First-principles data

TASK predicts that hydrogen interstitial close to the amorphous HfO2/amorphous InGa3Zn2O8 interface (z = 6.0 Å into a-HfO2 (z = 0 at interface 2), nearest bonded atoms 1 O at q = +1 and 2 Hf at q = -1) (remark: one site in one model; shallow levels aren't counted) has a stable charge across the gap of amorphous InGa3Zn2O8 of 1 e.

HSE predicts that near-interface Hf_Ga in an a-Al2O3/a-InGa3Zn2O8 stack (a-InGa3Zn2O8 side of interface 1, d = 2.2 Å) (remark: one site in one model; shallow levels aren't counted) has a stable charge across the gap of amorphous InGa3Zn2O8 of 1 e.